Calculated properties

compound & symmetry & case & experiment & functional & remark & heat of formation [eV per atom] \\
\hline
PS$_{3}$Y$_{4}$ & Pm$\bar{3}$m, #221 & - & - & PET-MAD-S 1.6 (machine-learned potential) & - & -2.2 \\
HfZrO4 & Pmmn & - & - & PW91 & - & -3.5 \\
B4SbP3 & P-43m & - & - & GGA-PBEsol & - & -0.1 \\
B$_{3}$N$_{4}$Sb & P$\bar{6}$m2, #187 & - & - & DFT-LDA & - & 0.8 \\
AsCa$_{2}$CuO$_{4}$ & P4/mmm, #123 & - & - & MACE-MPA-0 (machine-learned potential) & - & -1.9 \\
Ge4SSe3 & Pm & - & - & rSCAN & doubtful: it includes the strain energy of another functional's geometry & -0.2 \\
B$_{3}$CoNi$_{2}$ & C2/m, #12 & - & - & BLYP & - & -0.2 \\
CsGaOSe & Pmm2 & - & - & PW91 & doubtful: it includes the strain energy of another functional's geometry & -1.1 \\
Ga5AlSb6 & Cm & - & - & PET-OMat-S+D3(BJ) (machine-learned potential) & - & -0.1 \\
Al6WO12 & R-3 & - & - & GGA-PBEsol & - & -2.8 \\
Pb2CaCl6 & I4/mmm & - & - & GGA-PBE & - & -1.4 \\
CO$_{4}$Si & P2$_{1}$, #4 & - & - & r²SCAN & doubtful: it includes the strain energy of another functional's geometry & -1.9 \\
Ge3Si5 & P3m1 & - & - & PET-MAD-S 1.6 (machine-learned potential) & - & 0.0 \\
CoFe$_{2}$Ni$_{2}$Pt$_{3}$ & Pmm2, #25 & - & - & MACE-MPA-0 (machine-learned potential) & - & -0.2 \\
GeSb$_{2}$Se$_{2}$Te$_{2}$ & I$\bar{4}$m2, #119 & - & - & GGA-PBE & - & -0.1 \\
AgCl$_{2}$K & P4/mmm, #123 & - & - & PET-OMat-S (machine-learned potential) & - & -1.3 \\
NTc$_{2}$ & P6$_{3}$/mmc, #194 & - & - & RPBE & doubtful: it includes the strain energy of another functional's geometry & -0.1 \\
Br$_{3}$Cu$_{2}$Na & Cmcm, #63 & - & - & GGA-PBEsol & - & -0.7 \\
NbSiC2 & P3m1 & - & - & rev-vdW-DF2 & doubtful: it includes the strain energy of another functional's geometry & 0.0 \\
monoclinic H$_{2}$O$_{4}$PRb & P2$_{1}$/c, #14 & - & H2O4PRb (I-42d): formation enthalpy = -1562.9 kJ/mol (298 K) & GGA-PBE & - & -1.8 \\
AlB$_{3}$N$_{2}$P$_{2}$ & Cm, #8 & - & - & r²SCAN+D3(BJ) & - & -0.4 \\
As$_{3}$B$_{4}$N & Pmm2, #25 & - & - & GGA-PBE & - & 0.1 \\
AsIn$_{6}$P$_{5}$ & Cm, #8 & - & - & r²SCAN & - & -0.4 \\
DyCr6Ge6 & P6/mmm & - & - & GGA-PBE & - & -0.2 \\
GdO$_{3}$Y & P3m1, #156 & - & - & DFT-LDA & - & -3.9 \\
NbAg3 & Pm-3m & - & - & GGA-PBE & - & 0.6 \\
Nb$_{2}$SSe$_{2}$Te & P3m1, #156 & P3m1 order with 27% unlike pairs & - & MACE-MPA-0 (machine-learned potential) & doubtful: it includes the strain energy of another functional's geometry & -0.8 \\
FNSn & F$\bar{4}$3m, #216 & - & - & GGA-PBEsol & - & -0.8 \\
CuHg4As3 & P-6m2 & - & - & GGA-PBEsol & - & 0.2 \\
MoNbS$_{2}$Se$_{2}$ & P3m1, #156 & - & - & r²SCAN+rVV10 & doubtful: it includes the strain energy of another functional's geometry & -1.0 \\
TiTaSe4 & Cmmm & - & - & RPBE & doubtful: it includes the strain energy of another functional's geometry & -0.7 \\
In$_{2}$LaPd & Cmmm, #65 & - & - & GGA-PBE & doubtful: it includes the strain energy of another functional's geometry & -0.6 \\